DFT results

crystal  system  functional  remark  mean ICOHP of the intact back bonds to Sr, Ti before the modification (surface O bonded to 1 H of the added atoms) [eV]  mean ICOHP of the intact back bonds to Sr, Ti after the modification (surface O bonded to 1 H of the added atoms) [eV]
bare SrO-terminated tetragonal SrTiO$_{3}$(001) after adsorption of 0.8 HCl per nm²  A = 1.21 nm² per surface cell  r²SCAN+rVV10  from a provisional projection  -1.90  -1.11